Simulation summary

VAu4 [Fmmm], H_i⁰, 30 atoms/cell; DFT (LDA); density of states within about 0.4 eV of the Fermi energy: 0.663 states/eV per atom; M_tot per cell: 0.014 μ_B; highest spin magnetic moment among all atomic sites: 1.494 μ_B
WAs2 (tungsten diarsenide) [C2/m], Au_W, 1 of 12 replaced; r2SCAN+SOC; density of states within about 0.4 eV of the Fermi energy: 0.402 states/eV per atom
Co2AlSi2 [P-3m1], As substituting for Co, 1 in 12; BLYP; density of states within about 0.4 eV of the Fermi energy: 0.299 states/eV per atom
Nb2PdAl3 [P6_3/mmc], Ti_Nb, 1 of 12 replaced; DFT-r2SCAN; density of states within about 0.4 eV of the Fermi energy: 0.463 states/eV per atom
ZrPd6Zn [P4/mmm], Pd_Zn⁰, 32 atoms/cell; HSEsol; density of states within about 0.4 eV of the Fermi energy: 0.417 states/eV per atom
Mg2Cu3Ge [P6_3/mmc]; DFT (LDA); density of states within about 0.4 eV of the Fermi energy: 0.206 states/eV per atom
Mg2PdGa3 [P6_3/mmc], Cd_Ga, 1 of 18 replaced; optPBE-vdW; density of states within about 0.4 eV of the Fermi energy: 0.289 states/eV per atom
ordered Ga0.5Al0.5As [Cm], V_Al⁰, 40 atoms/cell; DFT (LDA); density of states within about 0.4 eV of the Fermi energy: 0.433 states/eV per atom